Simulation summary

At the LDA level, FeLaTe3 (No. 221) shows a magnetic moment of 0.40 μB per atom. At the PBEsol level, NiFe (No. 166) shows a magnetic moment of 1.55 μB per atom. In experiments on Fe0.5Ni0.5 (alloy, Fm-3m), the saturation moment per atom is 1.56 μB (single crystal, 300 K, disordered, volume magnetization). At the PBE0 level, NiMnP2S6 (No. 5) shows a magnetic moment of 0.30 μB per atom. At the r2SCAN+rVV10 level, InFe3O6 (No. 146) (constrained to the Fe3GaO6 lattice) shows a magnetic moment of 0.50 μB per atom.